r2SCAN gives Ag3Cu3AlSn (space group Pm) (+1.2% biaxial strain in the (001) plane) a longest center-to-vertex distance in the Ag coordination polyhedron of 3.049 Å.

PBE predicts that Ag₁₁CuSn₄ (space group No. 6) (-3% isotropic strain within the (001) plane) has a longest center-to-vertex distance in the Ag coordination polyhedron of 3.287 Å and a strain along the (001) plane normal of 4.920 %.

PBEsol gives AuAgTe₄ (space group No. 13) (-3% isotropic strain within the (100) plane) a longest center-to-vertex distance in the Ag coordination polyhedron of 3.013 Å and a strain along the (100) plane normal of 2.193 %.

PBEsol gives Hf4AuAgAl6 (space group C2/m) (-1% biaxial strain in the (001) plane) a longest center-to-vertex distance in the Ag coordination polyhedron of 2.605 Å and a strain along the (001) plane normal of 0.631 %.

PBEsol gives Co₃Ag (space group No. 47) (+1.5% isotropic strain within the (001) plane) a longest center-to-vertex distance in the Ag coordination polyhedron of 2.665 Å and a strain along the (001) plane normal of -1.545 %.

PBE predicts that Co₅AgCu₂ (space group No. 6) (+1.6% isotropic strain within the (100) plane) has a longest center-to-vertex distance in the Ag coordination polyhedron of 2.666 Å and a strain along the (100) plane normal of -1.448 %.

PBEsol predicts that AuAg₃ (space group No. 59) (uniaxial strain ∥ [010]: +2.4%) has a longest center-to-vertex distance in the Ag coordination polyhedron of 2.929 Å and an average transverse strain of -0.680 %.

PBE predicts that Ag₇Cu₅Sn₃Sb (space group No. 25) has a longest center-to-vertex distance in the Ag coordination polyhedron of 3.403 Å.